Q: What does r²SCAN give for Au4 Ba8 Ca1 (space group C2/m)?
A: The per-atom electron population of the occupied Ba(5p) states is 6.0, the mean energy of the filled barium 5p states measured from the Fermi level is -14.58 eV, the per-atom electron population of the occupied Au(5d) states is 9.8 and the mean energy of the filled gold 5d states measured from the Fermi level is -4.90 eV.

Task: estimate the r²SCAN result for C2 Nb1 Sc3 Sn2 (space group P3m1).
Answer: atomic volume 17.4 Å3/atom